{"formula": "Ta2NiC", "sg": "P63/mmc", "xc": "r2SCAN meta-GGA", "crystallographic density Dx [g/cm^3]": 13.55, "energy relative to competing phases [meV per atom]": 203, "crystal binding energy relative to isolated atoms [eV atom⁻¹]": 7.43, "Fermi-level density of states [per eV per atom]": 0.30}